First-principles data

At the GGA-PBEsol level, La4Pb3 (R-3) shows a mass per unit volume of 8.476 g/cm3, a mean distance to the closest neighbouring atom of 3.263 Å, a lattice parameter along the a axis of 13.90 Å, a lattice constant c of 8.275 Å and an average distance from the Pb site to its 10 nearest neighbors of 3.539 Å.
According to r²SCAN, scandium yttrium sulfide (Sc$_2$YS) (R$\bar{3}$m, #166) has a mass per unit volume of 3.645 g/cm3, a mean distance to the closest neighbouring atom of 2.800 Å, a lattice parameter along the a axis of 3.555 Å, a lattice constant c of 26.33 Å and an average distance from the Y site to its 6 nearest neighbors of 3.517 Å.
At the r²SCAN level, lithium cobalt nitride (Li$_4$CoN$_2$) (Immm, #71) shows a mass per unit volume of 2.170 g/cm3, a mean distance to the closest neighbouring atom of 1.922 Å, a lattice parameter along the a axis of 3.431 Å and a lattice parameter b of 5.132 Å.
According to r²SCAN, titanium iron nitride (Ti$_7$FeN$_2$) (Fm$\bar{3}$m, #225) (remark: not the ground state) has a mass per unit volume of 4.969 g/cm3, a mean distance to the closest neighbouring atom of 2.231 Å, a lattice parameter along the a axis of 8.243 Å and an average distance from the Fe site to its 12 nearest neighbors of 2.914 Å.
According to r²SCAN, Sn$_7$Si$_2$C$_3$ (P3m1, #156) has a mass per unit volume of 5.891 g/cm3, a mean distance to the closest neighbouring atom of 2.352 Å, a lattice parameter along the a axis of 3.311 Å, a lattice constant c of 27.41 Å and a mean first-shell distance at the Sn site of 2.856 Å.
At the GGA-PBEsol level, Co2Ni9As (P4/mmm) shows a mass per unit volume of 9.386 g/cm3, a mean distance to the closest neighbouring atom of 2.449 Å, a lattice parameter along the a axis of 3.487 Å, a lattice constant c of 10.49 Å and an average distance from the Co site to its 12 nearest neighbors of 2.454 Å.
According to GGA-PBEsol, the Y-Co-In compound Y$_2$Co$_2$In (P4/mbm, #127) has a mass per unit volume of 7.149 g/cm3, a mean distance to the closest neighbouring atom of 2.584 Å, a lattice parameter along the a axis of 6.982 Å, a lattice constant c of 3.912 Å and a mean first-shell distance at the Co site of 2.213 Å.
According to r²SCAN, the Ni-Mo-Ir compound NiMo$_5$Ir$_2$ (P$\bar{4}$m2, #115) has a mass per unit volume of 12.92 g/cm3, a mean distance to the closest neighbouring atom of 2.495 Å, a lattice parameter along the a axis of 4.906 Å, a lattice constant c of 4.928 Å and an average distance from the Ni site to its 14 nearest neighbors of 2.835 Å.
According to HSE, magnesium indium tin nitride (MgIn$_2$SnN$_4$) (Pmm2, #25) has a mass per unit volume of 6.367 g/cm3, a mean distance to the closest neighbouring atom of 2.091 Å, a lattice parameter along the a axis of 3.650 Å, a lattice parameter b of 4.694 Å, a lattice constant c of 6.525 Å and an average distance from the In site to its 5 nearest neighbors of 2.226 Å.
At the r²SCAN level, the Ta-Nb-Ni compound Ta$_8$Nb$_2$Ni (C2/m, #12) shows a mass per unit volume of 14.69 g/cm3, a mean distance to the closest neighbouring atom of 2.794 Å, a lattice parameter along the a axis of 16.50 Å, a lattice parameter b of 3.304 Å, a lattice constant c of 7.259 Å and a β (conventional cell) of 104.9 deg.
According to r²SCAN, the Rh-Pd-In compound RhPdIn$_2$ (P4/mmm, #123) (P4/mmm configuration, 33% heteroatomic pairs) has a mass per unit volume of 10.75 g/cm3 and a mean distance to the closest neighbouring atom of 2.796 Å.
At the r²SCAN level, AlNbCN (P$\bar{6}$m2, #187) shows a mass per unit volume of 6.085 g/cm3, a mean distance to the closest neighbouring atom of 2.124 Å, a lattice parameter along the a axis of 3.000 Å, a lattice constant c of 10.21 Å and an average distance from the Al site to its 6 nearest neighbors of 2.101 Å.
At the r²SCAN level, K$_2$VCl$_3$F (Immm, #71) (AFM stacking of FM (110) layers) shows a mass per unit volume of 2.591 g/cm3 and a mean distance to the closest neighbouring atom of 2.554 Å.
According to GGA-PBEsol, the Gd-Co-Al-Pb compound Gd$_2$CoAl$_4$Pb$_2$ (I4/mmm, #139) has a mass per unit volume of 7.946 g/cm3, a mean distance to the closest neighbouring atom of 2.739 Å, a lattice parameter along the a axis of 4.310 Å, a lattice constant c of 20.16 Å and an average distance from the Pb site to its 9 nearest neighbors of 3.056 Å.
According to r²SCAN, the Ti-Cu-Pt compound Ti$_5$Cu$_3$Pt$_2$ (P3m1, #156) has a mass per unit volume of 9.022 g/cm3, a mean distance to the closest neighbouring atom of 2.688 Å, a lattice parameter along the a axis of 2.841 Å, a lattice constant c of 21.59 Å and an average distance from the Pt site to its 12 nearest neighbors of 2.770 Å.
According to r²SCAN, TiRh3 (Pm-3m) (+2.4% biaxial strain in the (110) plane) has a mass per unit volume of 10.23 g/cm3, a mean distance to the closest neighbouring atom of 2.667 Å, a distance from titanium to the closest atom in its first coordination shell of 2.667 Å, a largest Ti–ligand distance in the first coordination shell of 2.770 Å and an out-of-plane strain normal to (110) of -1.393 %. Measurements on unstrained TiRh3 (Pm-3m) find a density of 10.51 g/cm³.
At the r²SCAN+D3(BJ) level, Mo3S4Se2 (P3m1) shows a mass per unit volume of 5.503 g/cm3, a mean distance to the closest neighbouring atom of 2.443 Å, a lattice parameter along the a axis of 3.211 Å, a lattice constant c of 19.40 Å and an average distance from the Mo site to its 6 nearest neighbors of 2.443 Å.
At the r²SCAN level, Cu3N (Pm-3m) (+0.8% biaxial strain in the (110) plane) shows a mass per unit volume of 6.213 g/cm3, a mean distance to the closest neighbouring atom of 1.897 Å, a distance from copper to the closest atom in its first coordination shell of 1.893 Å, a largest Cu–ligand distance in the first coordination shell of 1.909 Å and an out-of-plane strain normal to (110) of -0.868 %. When unstrained Cu3N (Pm-3m) is measured, the density is 5.84 g/cm³ (298 K).
At the r²SCAN level, the Ti-Pd-Al compound TiPd$_2$Al (P6$_3$/mmc, #194) shows a mass per unit volume of 7.554 g/cm3, a mean distance to the closest neighbouring atom of 2.593 Å, a lattice parameter along the a axis of 4.207 Å, a lattice constant c of 8.253 Å and an average distance from the Ti site to its 8 nearest neighbors of 2.778 Å.
According to GGA-PBEsol, IrZn7 (Fm-3m) has a mass per unit volume of 9.889 g/cm3, a mean distance to the closest neighbouring atom of 2.682 Å, a lattice parameter along the a axis of 7.586 Å and an average distance from the Zn site to its 12 nearest neighbors of 2.682 Å.
At the r²SCAN level, the Sr-Al-Cd compound Sr$_4$Al$_5$Cd (Amm2, #38) shows a mass per unit volume of 3.302 g/cm3, a mean distance to the closest neighbouring atom of 2.987 Å, a lattice parameter along the a axis of 4.631 Å, a lattice parameter b of 4.470 Å, a lattice constant c of 29.05 Å and an average distance from the Cd site to its 3 nearest neighbors of 2.728 Å.
At the r²SCAN+D3(BJ) level, Hf2SnS4Te2 (P3m1) shows a mass per unit volume of 6.255 g/cm3, a mean distance to the closest neighbouring atom of 2.634 Å, a lattice parameter along the a axis of 3.748 Å, a lattice constant c of 18.75 Å and an average distance from the Sn site to its 3 nearest neighbors of 2.601 Å.
At the rev-vdW-DF2 level, KHCl2 (P21/m) shows a mass per unit volume of 1.825 g/cm3, a mean distance to the closest neighbouring atom of 1.930 Å, a lattice parameter along the a axis of 4.620 Å, a lattice parameter b of 4.329 Å, a lattice constant c of 10.19 Å and a β (conventional cell) of 97.69 deg.
At the GGA-PBEsol level, BaSrInVO$_6$ (F$\bar{4}$3m, #216) shows a mass per unit volume of 6.289 g/cm3, a mean distance to the closest neighbouring atom of 2.093 Å, a lattice parameter along the a axis of 8.011 Å and an average distance from the In site to its 6 nearest neighbors of 2.130 Å.
According to r²SCAN, the Nb-V-Pt compound Nb$_2$V$_2$Pt (Cm, #8) has a mass per unit volume of 10.35 g/cm3 and a mean distance to the closest neighbouring atom of 2.640 Å.
According to r²SCAN+rVV10, NbSn$_2$S$_3$Se$_3$ (R3, #146) has a mass per unit volume of 4.998 g/cm3, a mean distance to the closest neighbouring atom of 2.534 Å, a lattice parameter along the a axis of 6.510 Å, a lattice constant c of 18.02 Å and an average distance from the Nb site to its 6 nearest neighbors of 2.555 Å.
According to HSE, ordered Ga$_{0.4}$Sc$_{0.6}$N (C2/m, #12) has a mass per unit volume of 5.364 g/cm3, a mean distance to the closest neighbouring atom of 2.117 Å, a lattice parameter along the a axis of 9.710 Å, a lattice parameter b of 4.451 Å, a lattice constant c of 6.819 Å and a β (conventional cell) of 133.7 deg.
According to r²SCAN, Y$_2$PtAuGa$_4$Al$_8$ (I4/mmm, #139) has a mass per unit volume of 6.021 g/cm3, a mean distance to the closest neighbouring atom of 2.581 Å, a lattice parameter along the a axis of 5.941 Å, a lattice constant c of 16.64 Å and an average distance from the Au site to its 8 nearest neighbors of 2.582 Å.
At the r²SCAN level, ordered InBr$_{0.8}$I$_{0.2}$ (C2/m, #12) shows a mass per unit volume of 4.545 g/cm3, a mean distance to the closest neighbouring atom of 3.237 Å, a lattice parameter along the a axis of 15.53 Å, a lattice parameter b of 4.740 Å, a lattice constant c of 11.61 Å and a β (conventional cell) of 119.2 deg.
According to r²SCAN, the Ir-Au compound IrAu$_3$ (Pm$\bar{3}$m, #221) has a mass per unit volume of 19.53 g/cm3, a mean distance to the closest neighbouring atom of 2.866 Å, a lattice parameter along the a axis of 4.053 Å and an average distance from the Au site to its 12 nearest neighbors of 2.866 Å.
At the r²SCAN level, hafnium niobium nickel silicide (HfNb$_2$NiSi$_4$) (Pm, #6) shows a mass per unit volume of 7.379 g/cm3, a mean distance to the closest neighbouring atom of 2.423 Å, a lattice parameter along the a axis of 5.006 Å, a lattice parameter b of 3.706 Å, a lattice constant c of 6.594 Å and a β (conventional cell) of 100.0 deg.
At the r²SCAN level, Ag$_5$HF$_4$ (R$\bar{3}$m, #166) shows a mass per unit volume of 7.611 g/cm3, a mean distance to the closest neighbouring atom of 2.360 Å, a lattice parameter along the a axis of 3.168 Å, a lattice constant c of 46.42 Å and an average distance from the Ag site to its 6 nearest neighbors of 2.403 Å.